Computed values

Calculations on simulated GeH3Br with VASP (PBE-MBD) yield a magnitude of the lattice energy of 43.1 kJ/mol, a molar volume of 52.3 cm³/mol and a D_calc of 2.97 g/cm³.
With our DFT code (rVV10), we obtain for simulated CH2BrI a magnitude of the lattice energy of 76.4 kJ/mol.